Computed values

[r2SCAN meta-GGA] the Al adatom on Al/Ni-terminated D513 Ni2Al3(01-11), ideal cut, lowest-energy termination (remark: not checked against measurements; this ideal face wouldn't be stable in equilibrium): E_f^eff at 300 °C (relative to stoichiometric bulk) = 0.27 eV
[r2SCAN meta-GGA] monoclinic HfO2, interstitial Ir atom, total spin moment of 1 μB in the 0 charge state and 0 μB in the -1 charge state, with a metastable structure in the -1 charge state (remark: one charge is never the lowest (negative U); the host also self-traps holes; such values missed their lab check): photoluminescence linewidth at 0 K for recombination of a valence-band hole with the defect in charge state -1 = 0.49 eV